Computed values

When the neutral Cu_Si defect in kesterite copper zinc silicon selenide (32-atom supercell, referenced to the pure elements) is calculated with LDA (remark: doubtful: it includes the strain energy of another functional's geometry), the energy of formation is 1.67 eV.
When a Mn3Ir(10-10) slab (space group P63/mmc) (13.3 Å thick layer) is calculated with LDA (remark: doubtful), the electron work function is 5.15 eV.
We ran PBE+D3(BJ) on an ultrathin sheet of Zr3S4Se2 (space group C2/m) (1 monolayer) and found that its cleavage energy is 0.41 J/m2.
When the (11-20) surface of wurtzite AlAs (space group P63mc) (10.1 Å film) is calculated with PET-MAD-S 1.6 (machine-learned potential), the surface formation energy is 0.77 J/m2.
We ran PBE on the Al_Li defect in LiAuCu (space group Imma) (Al doping level: 25%) and found that its density of states within about 0.4 eV of the Fermi energy is 0.330 states/eV per atom.
We ran LDA on the Bi_Te defect in 1T-titanium ditelluride (5.56% Bi doping, -1.6% biaxial strain in the (0001) plane) and found that its density of states within about 0.4 eV of the Fermi energy is 0.515 states/eV per atom.
When Cs2CdHgBr6 (space group Fm-3m) is calculated with PBE+D3(BJ), the atomic volume is 34.7 A^3/atom.
When a (10-10) slab of gallium phosphide (GaP) (≈10 Å thick, P → Sb substitution at the outermost P sites) is calculated with PBEsol, the computed bandgap energy is 0.00 eV.
We ran HSEsol on K2PtS2 (space group C2/m) and found that its computed width of the largest electronic gap close to EF is 2.452 eV and its computed electronic gap between occupied and empty levels is 2.452 eV.
We ran PBEsol on Al2Cu (space group P2/m) and found that its smallest interatomic separation is 2.587 Å.
We ran r2SCAN+rVV10 on the B_C defect in a sheet of carbon (C) (B doping level: 5.56%) (remark: doubtful: the moment doesn't fit the electron count, so bands are partly filled on this k-mesh) and found that its net spin magnetic moment per cell is 0.556 μB and its highest spin moment of any atom is 0.059 μB.
When a VNiSi(110) slab (space group F-43m) (3.8 Å thick layer) is calculated with AM05 (remark: doubtful), the density of states within about 0.2 eV of the Fermi energy is 0.439 states/eV per atom and the spin polarization around the Fermi energy is 52.07 %.